Within r²SCAN, Ta$_\text{Cu}$ (q = 0) in Ta-Cu-Ga compound Ta$_4$CuGa in P4/mcc (24-atom simulation cell) is found to have a density of states within about 0.4 eV of the Fermi energy of 0.629 states/eV per atom.

I substituting for S in Sc4InS2 in P21/m (1 in 8) was studied in GGA-PBEsol, where its density of states within about 0.4 eV of the Fermi energy equals 0.665 states/eV per atom.

Within HISS, O substituting for N (site 2 of 3) in Ti8Al2C3N3 in P3m1 (16.7% O) is found to have a density of states within about 0.4 eV of the Fermi energy of 0.285 states/eV per atom.

Within r²SCAN+SOC, W$_\text{Sc}$ in Sc-Ga-Al compound ScGaAl in P$\bar{6}$m2 (substitution level 1/12) is found to have a density of states within about 0.4 eV of the Fermi energy of 0.346 states/eV per atom.

Within r²SCAN+rVV10, Ir$_\text{Rh}$ in Zr-Nb-Rh compound Zr$_2$NbRh in P4/mmm (substitution level 1/8) is found to have a density of states within about 0.4 eV of the Fermi energy of 0.931 states/eV per atom.

Within GGA-PBEsol, He$_\text{i}$ (q = 0) in Ta-Mn-Ga compound TaMnGa$_2$ in P4/mmm (32-atom simulation cell) is found to have a density of states within about 0.4 eV of the Fermi energy of 0.514 states/eV per atom, a spin polarization P close to the Fermi level of -5.64 % and a highest spin magnetic moment among all atomic sites of 2.783 μB.

Te$_\text{Si}$ (q = 0) in Sc$_8$Si$_3$Te$_4$Se in R$\bar{3}$m (32-atom simulation cell) was studied in GGA-PBEsol, where its density of states within about 0.4 eV of the Fermi energy equals 0.404 states/eV per atom.

Within HSE12s, a neutral Al vacancy in CaPt2AlGe in P4/nmm (30-atom cell) is found to have a density of states within about 0.4 eV of the Fermi energy of 0.432 states/eV per atom.

Within N12, the Ta-W compound Ta$_{13}$W$_3$ in Amm2 is found to have a density of states within about 0.4 eV of the Fermi energy of 1.153 states/eV per atom.

Within HISS, Y$_\text{Sc}$ (site 1 of 4) in Sc-Zr-In compound Sc$_9$ZrIn$_2$ in P4/mmm (substitution level 1/18) is found to have a density of states within about 0.4 eV of the Fermi energy of 0.940 states/eV per atom.

V$_\text{B}$ (q = 0) in Mn$_3$B$_2$ (manganese boride) in P4/mbm (40-atom simulation cell) was studied in GGA-PBEsol, where its density of states within about 0.4 eV of the Fermi energy equals 0.948 states/eV per atom, its spin polarization P close to the Fermi level equals 32.97 % and its highest spin magnetic moment among all atomic sites equals 1.348 μB.

Within MN15-L, the Ti-Au-Al compound Ti$_3$AuAl$_2$ in P4/mmm is found to have a density of states within about 0.4 eV of the Fermi energy of 0.822 states/eV per atom.

Within r²SCAN+rVV10, La$_2$FePdO$_6$ (lanthanum iron palladium oxide) in R$\bar{3}$ (remark: not the ground state) is found to have a density of states within about 0.4 eV of the Fermi energy of 0.182 states/eV per atom, a spin polarization P close to the Fermi level of -96.85 % and a highest spin magnetic moment among all atomic sites of 3.716 μB.

Within SOGGA, Mo$_\text{W}$ in Mg-W-Rh compound MgWRh$_6$ in P4/mmm (substitution level 1/4) is found to have a density of states within about 0.4 eV of the Fermi energy of 0.869 states/eV per atom.

Within HSE, the Ti-Ta-Al compound Ti$_3$TaAl$_8$ in Amm2 is found to have a density of states within about 0.4 eV of the Fermi energy of 0.278 states/eV per atom.

N$_\text{C}$ (next to 6 Ti) in ZrTi$_3$C$_2$ (zirconium titanium carbide) in P$\bar{3}$m1 (substitution level 1/12) was studied in HSE, where its density of states within about 0.4 eV of the Fermi energy equals 0.533 states/eV per atom.

Cl$_\text{Te}$ (site 3 of 3) in TiPt$_2$Se$_3$Te$_3$ in P3m1 (substitution level 1/12) was studied in rVV10, where its density of states within about 0.4 eV of the Fermi energy equals 0.514 states/eV per atom, its spin polarization P close to the Fermi level equals 23.60 %, its total magnetic moment per cell equals 1.421 μB and its highest spin magnetic moment among all atomic sites equals 0.362 μB.

Within vdW-DF3-opt1, Sb$_\text{Te}$ in Zr$_4$S$_2$Se$_5$Te in P3m1 (substitution level 1/4) is found to have a density of states within about 0.4 eV of the Fermi energy of 0.220 states/eV per atom.

Sn$_\text{Ga}$ (9-fold site) in Sr-Au-Ga compound SrAu$_6$Ga$_4$ in P$\bar{6}$m2 (substitution level 1/12) was studied in TM, where its density of states within about 0.4 eV of the Fermi energy equals 0.335 states/eV per atom.

Y$_4$TeSe$_2$ in R$\bar{3}$m was studied in r²SCAN+D3(BJ)-ATM, where its density of states within about 0.4 eV of the Fermi energy equals 0.562 states/eV per atom.

Within GFN1-xTB (tight binding), V$_\text{Se}$ (q = 0) (site 3 of 7) in TaW$_3$SSe$_7$ in Cm (24-atom simulation cell) is found to have a density of states within about 0.4 eV of the Fermi energy of 0.103 states/eV per atom.

Within HSE12s, Al$_\text{Ir}$ (q = 0) in Ir-Co-Ni-Al compound IrCoNi$_2$Al$_4$ in I4mm (32-atom simulation cell) is found to have a density of states within about 0.4 eV of the Fermi energy of 0.305 states/eV per atom.

Within r²SCAN, B$_\text{i}$ (q = 0) in Ca-Pd compound Ca$_3$Pd$_2$ in P4/mbm (30-atom simulation cell) is found to have a density of states within about 0.4 eV of the Fermi energy of 0.460 states/eV per atom.

La$_2$Pt$_3$SnSi$_4$ (lanthanum platinum tin silicide) in P$\bar{4}$m2 was studied in GGA-PBEsol, where its density of states within about 0.4 eV of the Fermi energy equals 0.294 states/eV per atom.

Within WC, Sn substituting for C (next to 1 Si and 3 W) in WSi2C3 in P3m1 (8.33% Sn) (remark: doubtful: the cells may differ in a second way, such as a distortion that only some of them made, so their differences needn't come from the stated change) is found to have a density of states within about 0.4 eV of the Fermi energy of 0.251 states/eV per atom.

the Sc-Pt-Pd-Ni compound ScPtPdNi in Pmmm was studied in GGA-PBEsol, where its density of states within about 0.4 eV of the Fermi energy equals 0.853 states/eV per atom, its spin polarization P close to the Fermi level equals -17.65 % and its highest spin magnetic moment among all atomic sites equals 0.272 μB.

Pd$_\text{V}$ in Mg$_2$VO$_4$ (magnesium vanadium oxide) in Fd$\bar{3}$m (substitution level 1/4) was studied in r²SCAN, where its density of states within about 0.4 eV of the Fermi energy equals 0.195 states/eV per atom, its spin polarization P close to the Fermi level equals 27.41 %, its total magnetic moment per cell equals 4.182 μB and its highest spin magnetic moment among all atomic sites equals 1.525 μB.

Cr$_\text{Cu}$ in Cu in Fm$\bar{3}$m (substitution level 1/27) was studied in r²SCAN, where its density of states within about 0.4 eV of the Fermi energy equals 0.293 states/eV per atom, its total magnetic moment per cell equals 4.06 μB and its highest spin magnetic moment among all atomic sites equals 3.488 μB.

the V-Pt compound VPt$_3$ in Pmmn was studied in GGA-PBEsol, where its density of states within about 0.4 eV of the Fermi energy equals 0.892 states/eV per atom.

Within GGA-PBEsol, HfZrPd$_2$Cu$_2$Al$_2$ in P$\bar{4}$m2 is found to have a density of states within about 0.4 eV of the Fermi energy of 0.412 states/eV per atom.

Within LDA, Ga$_\text{Si}$ in Ge$_3$SiC$_4$ in Pm (substitution level 1/4) is found to have a density of states within about 0.4 eV of the Fermi energy of 0.246 states/eV per atom.

Within rev-vdW-DF2, a neutral Ga vacancy in Sc6InGa in P4/mmm (32-atom cell) (remark: doubtful: the average over energy may be far from the value at the Fermi level itself, and can even change the other way) is found to have a density of states within about 0.4 eV of the Fermi energy of 1.502 states/eV per atom.